HSE run on C2 Hf1 W2 (space group R-3m, no. 166) finished: average DOS within approximately ±0.4 eV of the Fermi level = 0.352 states/eV per atom
HSE run on Ag2 Hg1 Se2 Si1 Te2 (space group C2, no. 5), point defect Al_Hg, substituted fraction x = 1/4 (remark: doubtful) finished: total spin moment per cell = 0.500 μ_B, maximum spin magnetic moment on a single atom = 0.084 μ_B
N12-SX run on Pb2 S1 Te1 (space group P1, no. 1), point defect Se_S (site 2 of 3), substituted fraction x = 1/6 finished: theoretical largest eigenvalue gap in the neighborhood of the Fermi level = 1.016 eV, theoretical energy gap between occupied and unoccupied states = 1.016 eV
HISS+SOC run on Ag1 Sc1 Se2(100) surface (space group P212121, no. 19), 4.0-Å-thick slab finished: theoretical smallest direct gap = 3.289 eV
rev-vdW-DF2 run on In2GaAl3P6 (space group Pm), Ge substituting for In (site 2 of 2), 1 in 4 (remark: doubtful) finished: total spin moment per cell = 0.010 μ_B, maximum spin magnetic moment on a single atom = 0.001 μ_B
MACE-MPA-0 (machine-learned potential) run on Al6 Rh1 Zn2(10-10) surface (space group P-62m, no. 189), 18.4-Å-thick slab finished: surface energy σ = 0.91 J m-2
MACE-MPA-0 (machine-learned potential) run on YAlO3 (space group Pnma), Ge substituting for O (5-fold site), 1 in 24 finished: substitution energy = 12.03 eV
GGA-PBEsol run on Co3 Ni4 Pt2 (space group C2/m, no. 12) finished: average DOS within approximately ±0.2 eV of the Fermi level = 1.185 states/eV per atom, spin polarisation in the vicinity of the Fermi level = -70.41 %, Hill shear modulus = 109.1 GPa, Young's modulus E in the Hill approximation = 284.6 GPa, maximum spin magnetic moment on a single atom = 1.783 μ_B, Poisson's ratio (Hill) = 0.304
GGA-PBEsol run on Cd1 Dy1(110) surface (space group Pm-3m, no. 221), 13.1-Å-thick slab finished: nearest-neighbor distance averaged over all atoms = 3.188 angstrom, film thickness t from the outermost nuclear positions = 10.57 angstrom, shortest interatomic distance = 3.159 angstrom
EAM (force field) run on Mo4 Ta1 W4 (space group I4/mmm, no. 139) finished: mean atomic volume = 16.0 Å³/atom
AM05 run on In1 Nb1 O4 (space group P2/c, no. 13), point defect Li_In, substituted fraction x = 1/8 (remark: doubtful: it includes the strain energy of another functional's geometry) finished: substitution energy = 3.69 eV
HISS run on B1 Ca1 Si1(11-20) surface (space group P-6m2, no. 187), 10.6-Å-thick slab (remark: doubtful: it includes the strain energy of another functional's geometry) finished: surface energy σ = 1.61 J m-2